First-principles data

YCoRhGe2 [No. 119] by r²SCAN -> field gradient Vzz (Y) -3.55 ×10²¹ V/m², field gradient's asymmetry (Y) 0.00, field gradient Vzz (Co) -0.21 ×10²¹ V/m², field gradient's asymmetry (Co) 0.17, quadrupole coupling size (Co) 2.15 MHz, highest NQR line (Co) 0.459 MHz
PbHoInBr6 [P-31c] by r2SCAN+rVV10 -> field gradient Vzz (Br) -12.0 ×10²¹ V/m², field gradient's asymmetry (Br) 0.24, quadrupole coupling size (Br) 89.3 MHz, highest NQR line (Br) 45.1 MHz
Ca8PdSn2 [No. 12] by r²SCAN -> field gradient Vzz (Pd) 1.70 ×10²¹ V/m², field gradient's asymmetry (Pd) 0.31, quadrupole coupling size (Pd) 27.1 MHz, highest NQR line (Pd) 7.99 MHz, field gradient Vzz (Sn) 5.21 ×10²¹ V/m², field gradient's asymmetry (Sn) 0.89
SrYPd2Al4 [Amm2] by r²SCAN -> field gradient Vzz (Sr) -5.70 ×10²¹ V/m², field gradient's asymmetry (Sr) 0.78, quadrupole coupling size (Sr) 42.1 MHz, highest NQR line (Sr) 6.65 MHz, field gradient Vzz (Y) -8.48 ×10²¹ V/m², field gradient's asymmetry (Y) 0.88
La2Au4GeSi3 [No. 115] by r²SCAN -> field gradient Vzz (La) 3.23 ×10²¹ V/m², field gradient's asymmetry (La) 0.26, quadrupole coupling size (La) 16.1 MHz, highest NQR line (La) 3.42 MHz, field gradient Vzz (Ge) -9.33 ×10²¹ V/m², field gradient's asymmetry (Ge) 0.00
PdHfTe2 [No. 14] by r2SCAN+rVV10 -> field gradient Vzz (Hf) -18.4 ×10²¹ V/m², field gradient's asymmetry (Hf) 0.97, quadrupole coupling size (Hf) 1499 MHz, highest NQR line (Hf) 289 MHz
Ag2FeGeS4 [I-4] by r²SCAN -> field gradient Vzz (Fe) 13.5 ×10²¹ V/m², field gradient's asymmetry (Fe) 0.01, field gradient Vzz (Ge) -0.44 ×10²¹ V/m², field gradient's asymmetry (Ge) 0.08, quadrupole coupling size (Ge) 2.07 MHz, highest NQR line (Ge) 0.344 MHz
Y2MgGa9 [No. 123] by r²SCAN -> field gradient Vzz (Y) 0.64 ×10²¹ V/m², field gradient's asymmetry (Y) 0.00, field gradient Vzz (Mg) 0.06 ×10²¹ V/m², field gradient's asymmetry (Mg) 0.00, quadrupole coupling size (Mg) 0.265 MHz, highest NQR line (Mg) 0.080 MHz
MgRhAuIn [P4mm] by r²SCAN -> field gradient Vzz (In) -1.54 ×10²¹ V/m², field gradient's asymmetry (In) 0.00, quadrupole coupling size (In) 28.7 MHz, highest NQR line (In) 4.78 MHz
CsRb2Sb2Br9 [No. 164] by r2SCAN+rVV10 -> field gradient Vzz (Cs) 0.70 ×10²¹ V/m², field gradient's asymmetry (Cs) 0.00, quadrupole coupling size (Cs) 0.058 MHz, highest NQR line (Cs) 0.012 MHz, field gradient Vzz (Rb) -0.069 ×10²¹ V/m², field gradient's asymmetry (Rb) 0.00
Ag2HfAs2O6 [C2/m] by r²SCAN -> field gradient Vzz (Ag) 14.3 ×10²¹ V/m², field gradient's asymmetry (Ag) 0.95, field gradient Vzz (Hf) -17.5 ×10²¹ V/m², field gradient's asymmetry (Hf) 0.27, quadrupole coupling size (Hf) 1425 MHz, highest NQR line (Hf) 303 MHz
Cs2Re2S5 [No. 167] by r2SCAN+rVV10 -> field gradient Vzz (Cs) 9.29 ×10²¹ V/m², field gradient's asymmetry (Cs) 0.78, quadrupole coupling size (Cs) 0.770 MHz, highest NQR line (Cs) 0.154 MHz, field gradient Vzz (Re) -10.8 ×10²¹ V/m², field gradient's asymmetry (Re) 0.04
Ga2Hf5N3 [No. 166] by r²SCAN -> field gradient Vzz (Ga) -14.6 ×10²¹ V/m², field gradient's asymmetry (Ga) 0.00, quadrupole coupling size (Ga) 60.4 MHz, highest NQR line (Ga) 30.2 MHz
Nb4C3As [No. 194] by r²SCAN -> field gradient Vzz (As) -4.59 ×10²¹ V/m², field gradient's asymmetry (As) 0.00, quadrupole coupling size (As) 34.5 MHz, highest NQR line (As) 17.3 MHz
Sr6YRh(BO3)6 [No. 148] by r²SCAN -> field gradient Vzz (Rh) -1.42 ×10²¹ V/m², field gradient's asymmetry (Rh) 0.00, field gradient Vzz (B) 2.66 ×10²¹ V/m², field gradient's asymmetry (B) 0.21, quadrupole coupling size (B) 2.61 MHz, highest NQR line (B) 1.32 MHz
NaAc5S8 [No. 82] by r2SCAN+rVV10 -> field gradient Vzz (Na) 0.55 ×10²¹ V/m², field gradient's asymmetry (Na) 0.00, quadrupole coupling size (Na) 1.37 MHz, highest NQR line (Na) 0.686 MHz